Calculated properties

In4AlGaN6 (Pm), +1% uniaxial strain along [100] by r²SCAN -> total energy per atom referenced to zero strain 0.833 meV per atom, uniaxial stress (tension positive) 1.937 GPa
InGaZnO4 (R3m), -1.5% uniaxial strain along [11-20] by GGA-PBEsol -> total energy per atom referenced to zero strain 1.328 meV per atom, uniaxial stress (tension positive) -2.422 GPa
In2GaP2As (I-4m2), -1.5% biaxial strain in the (001) plane by r²SCAN -> total energy per atom referenced to zero strain 3.723 meV per atom, ⟨σ_∥⟩ (tension positive) -1.616 GPa
Al2In4PSb5 (P3m1, trigonal), (0001) in-plane biaxial strain of +1.5% by GGA-PBEsol -> total energy per atom referenced to zero strain 4.258 meV per atom, ⟨σ_∥⟩ (tension positive) 1.430 GPa
In2NP (P3m1, trigonal), (0001) in-plane biaxial strain of +0.75% by LDA -> total energy per atom referenced to zero strain 1.026 meV per atom, ⟨σ_∥⟩ (tension positive) 1.086 GPa
CuGaCl4 (I-4), +2% biaxial strain in the (001) plane by MACE-MPA-0 (machine-learned potential) (remark: doubtful: it relaxed to a cell whose proportions differ from the given one's by over 8%) -> total energy per atom referenced to zero strain 0.453 meV per atom, ⟨σ_∥⟩ (tension positive) 0.116 GPa
ReRb2CsO4 (I-4, tetragonal), (001) in-plane biaxial strain of +1.6% by r²SCAN -> total energy per atom referenced to zero strain 1.827 meV per atom, ⟨σ_∥⟩ (tension positive) 0.825 GPa
InGaPAs (P3m1), -1.6% biaxial strain in the (10-10) plane by PET-OMAD-S (machine-learned potential) -> total energy per atom referenced to zero strain 4.805 meV per atom, ⟨σ_∥⟩ (tension positive) -2.026 GPa
rhombohedral LaAlO3 (R-3c), +0.75% shear strain between [1-100] and [11-20] by PBEsol+D3(BJ) -> total energy per atom referenced to zero strain 0.099 meV per atom, tangential stress 0.580 GPa
antifluorite K2Te, +1.5% strain applied along the [001] axis by SCAN -> total energy per atom referenced to zero strain 0.302 meV per atom, uniaxial stress (tension positive) 0.259 GPa
wurtzite BP (P63mc), +2.25% biaxial strain in the (11-20) plane, other dimensions held by GFN1-xTB (tight binding) -> total energy per atom referenced to zero strain 15.52 meV per atom, ⟨σ_∥⟩ (tension positive) 8.784 GPa
HfScYMgO6 (R3, rhombohedral), (0001) in-plane biaxial strain of -2.4% by r²SCAN -> total energy per atom referenced to zero strain 15.95 meV per atom, ⟨σ_∥⟩ (tension positive) -8.917 GPa
Ga5InP5Sb (P3m1, trigonal), (0001) in-plane biaxial strain of -1.2% by optB88-vdW -> total energy per atom referenced to zero strain 3.168 meV per atom, ⟨σ_∥⟩ (tension positive) -1.848 GPa
AlGaO2 (R-3m, rhombohedral), +2.4% [1-100] uniaxial strain, lateral dimensions fixed by PET-MAD-S 1.6 (machine-learned potential) -> total energy per atom referenced to zero strain 6.617 meV per atom, uniaxial stress (tension positive) 8.236 GPa
weberite-type TaLa3O7, +1% [100] uniaxial strain, lateral dimensions fixed by r²SCAN -> total energy per atom referenced to zero strain 1.214 meV per atom, uniaxial stress (tension positive) 2.560 GPa
3C-SiC (F-43m), +4.5% biaxial strain in the (111) plane, other dimensions held by GGA-PBEsol -> total energy per atom referenced to zero strain 71.03 meV per atom, ⟨σ_∥⟩ (tension positive) 22.13 GPa
K3AlP2 (Ibam), +2.4% biaxial strain in the (001) plane by PET-MAD-S 1.6 (machine-learned potential) -> total energy per atom referenced to zero strain 4.574 meV per atom, ⟨σ_∥⟩ (tension positive) 0.997 GPa
BiIn2Au2Sb (P-4m2, tetragonal), +3% biaxial strain in (001), no Poisson relaxation by PET-OMat-S (machine-learned potential) -> total energy per atom referenced to zero strain 18.12 meV per atom, ⟨σ_∥⟩ (tension positive) 3.340 GPa
Al2GaScN4 (P3m1, trigonal), -1.5% strain applied along the [0001] axis by r²SCAN -> total energy per atom referenced to zero strain 2.214 meV per atom, uniaxial stress (tension positive) -3.806 GPa
Heusler MnCo2Si (Fm-3m), +3% biaxial strain in the (110) plane by MACE-MPA-0 (machine-learned potential) -> total energy per atom referenced to zero strain 22.31 meV per atom, ⟨σ_∥⟩ (tension positive) 9.909 GPa
GeSi10C (P3m1, trigonal), +1.5% biaxial strain in (11-20), no Poisson relaxation by GGA-PBEsol -> total energy per atom referenced to zero strain 5.953 meV per atom, ⟨σ_∥⟩ (tension positive) 3.374 GPa
Pb4SrBaTe6 (C2/m, monoclinic), -2.4% strain applied along the [010] axis by GGA-PBEsol -> total energy per atom referenced to zero strain 2.554 meV per atom, uniaxial stress (tension positive) -0.953 GPa
monoclinic HfO2 (P21/c, monoclinic), -2.4% strain applied along the [100] axis by r²SCAN -> total energy per atom referenced to zero strain 5.166 meV per atom, uniaxial stress (tension positive) -5.630 GPa
HfPtSi (F-43m), -2% uniaxial strain along [001] by PET-MAD-S 1.6 (machine-learned potential) -> total energy per atom referenced to zero strain 3.574 meV per atom, uniaxial stress (tension positive) -3.114 GPa